Computed values

| formula | space group | case | theory | remark | result |
|---|---|---|---|---|---|
| amorphous In-Ga oxide (In:Ga = 1:1) | - | Ga atom (neighbours O at 1.81, 1.82 and 1.83 Å; H at 1.74 Å; nearest metal Ga at 2.90 Å; 1.74 Å from the defect) at an O vacancy holding one H (charge +1; as H on metal; the missing O was bonded to 1 In and 2 Ga; nearest metals Ga at 1.9 Å, Ga at 1.9 Å, In at 2.4 Å, In at 3.4 Å and Ga at 3.5 Å) | r2SCAN | such values missed their lab check; a learned potential made the glass | C_Q (e²qQ/h) of ⁷¹Ga 21.1 MHz; quadrupolar asymmetry 0.63 |
| CdSe | P63mc | Cu on Cd's site at the I2 stacking fault on (0001), charge -1 | r²SCAN (VASP) | - | Bader charge on Cu at the site closest to the fault plane 0.4 e; minimum Cu–Se separation for the site nearest the fault plane 2.443 Å; Cu off-site displacement (site nearest the fault plane) 0.02 Å; Bader charge of Cu far from the fault 0.4 e; smallest copper–selenium separation well away from the fault 2.443 Å; off-center displacement of Cu far from the fault 0.02 Å |
| O vacancy in amorphous In-Ga-Sn-Zn oxide (In:Ga:Sn:Zn = 2:1:1:2) | - | - | HSE06 | a learned potential made the glass; not checked against measurements | site-to-site spread (SD) of the lowest single-jump vacancy barrier, q = +2 0.34 eV |
| fluorinated anatase TiO2(001) (F_term = 4.7 nm⁻²) | - | etch step *TiF + HF(g) → *TiF-F + H (on 1 O) (HF splitting its H-F bond), 1.28 nm² surface cell | r²SCAN+rVV10 | not checked against measurements | adsorption energy before reaction (negative if bound) -0.66 eV; reaction energy ΔEr from the isolated reactants to the product -1.06 eV |
| α-cristobalite SiO2(101) with 2.4 OSiMe3 and 2.4 OH per nm² | - | S atom (in O2S; bonded to 2 O, and to C of the surface) of reacted SO2 (turned into CH3O2S (with CH3 from the slab, on Si)), coverage 0.61 per nm² | HSE06 ΔSCF on r²SCAN+rVV10 geometries | not checked against measurements; one of several forms of this termination; other products may be lower | S 2p3/2 binding energy shift relative to S bonded to 2 O in gas-phase SO2 -3.38 eV |
| OH-terminated m-ZrO2(-111) (4.5 bridging OH nm⁻²) | - | surface O atom (bonded to H and 2 Zr; donating an H bond to Cl; 0.2 Å below the adsorbate-free surface's top heavy atom) beside the adsorbed product of the step O-H* + TaCl5 → O-TaCl4* + HCl, adsorbate coverage of 0.75 per nm² | r²SCAN on r²SCAN+rVV10 geometries | the product may have lower forms | ground-state Bader charge of O -1.34 e; final-state partial charge on O from Bader analysis, including the charge of the core hole -1.02 e |
| Ge(100)(2×1) with two F atoms per dimer (one on each Ge) | - | etch step (*Ge)2(*GeF)GeF + HF(g) → (*Ge)2GeF2 + *GeHF (HF breaking the Ge-Ge dimer bond), 1.28 nm² surface cell | r²SCAN+rVV10 | this method missed its lab check on barriers | ΔE‡ relative to the adsorbed reactants 1.33 eV |
| AlP (space group F-43m) doped with 7.6×10²⁰ cm⁻³ Te occupying 3.12% of the P sublattice | - | periodic charge-neutral doping, pristine r2SCAN lattice constants, SOC not included | r2SCAN | the same calculation in HSE06 missed its lab check | electron effective mass from the plasma frequency 0.414 mₑ; unscreened Drude plasma energy 1.59 eV |
| substitutional defect W_Te in an unsupported 2H-MoTe2 sheet one monolayer thick | - | - | HSE06 | the defect holds the carrier little better than the perfect sheet does; such values missed their lab check | charge-state transition level (-1/-2) referenced to the VBM 1.82 eV; charge-state transition level (-1/-2) under the CBM -0.25 eV; (-1/-2) charge transition level relative to the vacuum level -3.40 eV |
| IrAl | Pm-3m | Au on Ir's site | PBEsol on r²SCAN geometries | not checked against measurements | Au impurity formation energy, referenced to bulk Au and bulk Ir 1.99 eV |
| H-terminated 4H-SiC(0001) with one H bonded to every topmost Si | - | one impact of a neutral 25 eV Ar atom, at the instant of maximum force on the projectile, normal incidence onto a 0 K slab, aimed 0.1 Å from the highest Si, flight line 0.10 Å from H (1.5 Å above the top) and 0.10 Å from Si (at the top) | r²SCAN molecular dynamics | one trajectory, not a mean | force acting on the projectile 18.5 eV/Å; internuclear distance between the projectile and the closest H atom 1.28 Å; projectile depth coordinate measured from the host's highest atom (positive into the solid) -2.24 Å; projectile kinetic energy Ek 14.71 eV |
| normal Si-O bond in the near-interface region of SiO2 on Si-strained Si0.5Ge0.5(001) | - | 0.6 Å into the Si0.5Ge0.5 from interface 1, total charge 0, reaction: Si-O + NH3 → Si-NH2 + H-O | r²SCAN+rVV10 | one path at one site in one model; the bonds that change differ from those named; more than one step, with one saddle converged; not checked against measurements | apparent activation energy relative to the separated neutral site and gas-phase NH3 1.80 eV |
| antipolar orthorhombic (Pbca) Hf0.5Zr0.5O2 doped with 3.12 cat.% Sr, charge-compensated by oxygen vacancies on 1.56% of the O sites | - | in-plane cell vectors of the polar phase's (001) plane scaled by -2% biaxial strain, own orientation of lowest energy, one special quasi-random Zr16Hf15SrO63 cell | r²SCAN+rVV10 | - | CN_eff(O) 3.4; d_mean(O), bond length 2.136 Å |
| short-circuited Pt(001)/BaTiO3(001)/Pt(001) capacitor with a tetragonal P4mm film | - | 17 cation planes thick, ending in TiO2, fcc Pt strained to fit the film, abrupt single-domain model, with Al in place of all the outermost cations at its top interface, polarized toward the top interface, reached by spontaneous reversal from the opposite polarity | RPBE on r²SCAN+rVV10 geometries | the same calculation in HSE06 missed its lab check; carriers spilled into the film in r2SCAN+rVV10, so barriers and fields reflect a pinned band edge, not the interface | electron Schottky barrier height with polarization pointing away from the interface 0.26 eV; n-type Schottky barrier with polarisation pointing towards the interface -0.20 eV; hole barrier height for polarization directed away from the interface 1.64 eV; p-type Schottky barrier with polarisation pointing towards the interface 2.10 eV |
| β-Si3N4(10-10) with 4.5 NH2/nm² and 4.5 NH/nm² | - | band of the symmetric C-H stretch of CH3 bonded to N (the higher in wavenumber of 2 such; 3 modes per cell) at the reacting site after the step N-H* + Hf(NMe2)4 → N-Hf(NMe2)3* + HNMe2, cell area 1.3 nm² | PBEsol | the product may have lower forms | average length of the bonds undergoing the stretching vibration 1.113 Å |
| bare (110)-oriented molybdenum surface | - | C atom (bonded to 2 H, O and C; one of 3 alike) of intact adsorbed (3-aminopropyl)triethoxysilane, adsorbate coverage of 0.65 per nm² | r²SCAN ΔSCF on r²SCAN+rVV10 geometries | not checked against measurements | core-level C 1s binding-energy shift (relative to C bonded to 2 H, O and C in gaseous APTES, after adding the adsorbate-free surface's work function) -0.60 eV; initial-state part of the C 1s shift (relative to C bonded to 2 H, O and C in gaseous APTES, after adding the adsorbate-free surface's work function) 1.94 eV; final-state (screening) part of the C 1s shift (relative to C bonded to 2 H, O and C in gaseous APTES, after adding the adsorbate-free surface's work function) -2.54 eV |
| a regular O atom (as a self-trapping site) near the interface of amorphous Al2O3 on amorphous InGaZn4O7 | - | 2.5 Å into the amorphous InGaZn4O7 from interface 2, at a site bonded to 3 In | HSE06 | one site in one model; shallow levels aren't counted | charge state stable throughout the band gap of amorphous InGaZn4O7 0.00 e |
| the third transition state in the aqueous cleavage of the Si-N bond of Si(OH)3-N(CH3)SiH3 (a cluster model of SiCN) by OH⁻ | - | 3 further explicit waters, etchant at 1 mol/L, associative path; at this point: Si-N breaks | B3LYP-D4/C-PCM | - | Si–N_LG distance (LG: leaving group) 2.350 Å; magnitude of the imaginary wavenumber 155 cm-1 |
| lithium in place of an ruthenium atom in amorphous Ru50Zr50 | - | unweighted average over sites | PBEsol on r²SCAN geometries | not checked against measurements; a learned potential made the glass; some hops end in hardly any well; sites were chosen for an easy hop of the host's atom | barrier to jump into a neighbouring Ru vacancy 0.58 eV |
| H_i in a-In-Ga-Zn-O (In:Ga:Zn = 2:3:1) | - | number of atoms: 174, sample index: 2, Fermi level: CBM, reference: ½H2 | HISS | a learned potential made the glass; not checked against measurements | formation energy E_f at the most favorable site for OH with two neighboring trapped electrons at charge -1 -0.36 eV |
| a-InGaZnO4 (low density, 5.53 g/cc) | - | In atom (neighbours O at 2.09, 2.13, 2.16, 2.23, 2.26 and 2.51 Å; nearest metal Ga at 3.12 Å; 3.73 Å from the defect) at an O vacancy holding one H (charge 0; as H on metal; the missing O was bonded to 1 In, 1 Ga and 1 Zn; nearest metals Ga at 1.7 Å, Zn at 2.2 Å, In at 2.6 Å, Zn at 3.1 Å and Zn at 3.5 Å) | r2SCAN | a learned potential made the glass; this form is never the stable one in HSE06 | s-orbital spin population in the atom's PAW sphere 0.002 electrons; atomic p spin population (PAW sphere) 0.000 electrons; d-orbital spin population in the atom's PAW sphere 0.000 electrons |
| the intermediate in the aqueous oxidation of the Si-H bond of Si(SiH3)F2-H (a cluster model of silicon) by H2O2 with HCl | - | 3 further explicit waters, etchant at 1 mol/L, its parts already together, multistep oxidation; at this point: adduct | B3LYP-D4/C-PCM | - | Si–H_LG distance (LG: leaving group) 1.485 Å; Si–O bond distance (new bond) 1.881 Å; angle between the newly formed bond and the leaving-group bond 81 deg |
| [Hg(CH2N5)(OH)(H2O)](aq) | - | T-shaped, singlet, ligand bound by 1 ring N; ligand, in any protonation state: 5-aminotetrazolate | ωB97M-V/SMD//B3LYP-D4 with no outer waters | - | IAO-derived charge on the mercury atom 1.33 e; intrinsic atomic orbital charge on the 5-aminotetrazolate ligand -0.73 e; IAO charge on the hydroxide ligand -0.65 e; net IAO charge on the coordinated water molecule 0.05 e; net atomic charge of the most positive H from IAO population analysis 0.422 e |
| F on O's site in amorphous Ga-Zn oxide (Ga:Zn = 1:1) | - | at an O site originally bonded to Ga at 1.89 Å, Zn at 1.94 Å, Zn at 1.97 Å, Zn at 2.05 Å | HSE06 | a learned potential made the glass; not checked against measurements; one site in one model; includes a lasting rearrangement of the glass | Fermi level, counted upwards from the conduction band minimum, at which the ion takes two electrons and parts into a neutral O vacancy and a distant ion (charge +1) -0.09 eV |